Computed values

HfZrO4 in Pc, N on O's site next to Y on Zr's site, polar orthorhombic phase, Hf and Zr in alternate (001) planes, charge 0, on the O site with 2 Hf at 2.04 to 2.13 Å and 1 Zr at 2.17 Å, atom: Y with 7 O at 2.16 to 2.99 Å and 1 N at 2.41 Å, part of the defect
functional: r2SCAN ΔSCF
remark: such values missed their lab check, which had only other elements
Y 3d XPS chemical shift vs. Y on the Hf site (q = -1): 0.17 eV
Y 3d initial-state CLS vs. Y_Hf (q = -1): 0.24 eV
core-hole screening contribution to the Y 3d binding-energy shift with respect to substitutional Y_Hf with charge -1: -0.07 eV

hexagonal La2O3, Y_La-Ge_La pair, charge -3, atom: Y with 7 O at 2.16 to 3.07 Å, part of the defect
functional: PBEsol ΔSCF on r2SCAN geometries
remark: such values missed their lab check, which had only other elements
Y 3d XPS chemical shift vs. Y on the La site (q = 0): -0.73 eV

sapphire (Al2O3), Y_Al-Ga_Al pair, charge 0, atom: Y with 6 O at 2.07 to 2.28 Å, part of the defect
functional: PBEsol ΔSCF on r2SCAN geometries
remark: such values missed their lab check, which had only other elements
Y 3d XPS chemical shift vs. Y on the Al site (q = 0): -0.01 eV

cubic Y2O3 in Ia-3, Zr on Y's site next to interstitial O, charge +1, on the Y site with 6 O at 2.25 to 2.33 Å, atom: Y with 7 O at 2.24 to 2.50 Å, 2.4 Å from the defect
functional: HSE06 ΔSCF on r2SCAN geometries
remark: such values missed their lab check, which had only other elements
Y 3d XPS chemical shift vs. the equivalent site in the defect-free crystal: 0.62 eV
Y 3d core-level shift with respect to the site-averaged pristine bulk value: 0.59 eV

hafnon (HfSiO4), Y_Hf-B_Si pair, charge 0, atom: Y with 8 O at 2.18 to 2.64 Å, part of the defect
functional: HSE06 ΔSCF on r2SCAN geometries
remark: such values missed their lab check, which had only other elements
Y 3d XPS chemical shift vs. Y on the Hf site (q = -1): 0.81 eV

m-ZrO2, Y_Zr-Al_Zr pair, charge -2, atom: Y with 7 O at 2.17 to 2.43 Å, part of the defect
functional: PBEsol ΔSCF on r2SCAN geometries
remark: such values missed their lab check, which had only other elements
Y 3d XPS chemical shift vs. Y on the Zr site (q = -1): 0.08 eV

baddeleyite-type HfO2, Y_Hf-S_O pair, charge +3, on the O site with 3 Hf at 2.04 to 2.14 Å, atom: Y with 6 O at 2.11 to 2.29 Å and 1 S at 3.09 Å, part of the defect
functional: PBEsol ΔSCF on r2SCAN geometries
remark: such values missed their lab check, which had only other elements
Y 3d XPS chemical shift vs. Y on the Hf site (q = -1): 1.32 eV

anatase TiO2 in I41/amd, Mg on Ti's site next to Y on Ti's site, charge -1, atom: Y with 6 O at 2.12 to 2.27 Å, part of the defect
functional: HSE06 ΔSCF on r2SCAN geometries
remark: such values missed their lab check, which had only other elements
Y 3d XPS chemical shift vs. Y on the Ti site (q = -1): 0.82 eV

CaF2 in Fm-3m, H_i-Y_Ca pair, charge 0, atom: Y with 1 H at 2.21 Å and 8 F at 2.28 to 2.40 Å, part of the defect
functional: HSE06 ΔSCF on r2SCAN geometries
remark: such values missed their lab check, which had only other elements
Y 3d XPS chemical shift vs. Y on the Ca site (q = +1): -1.31 eV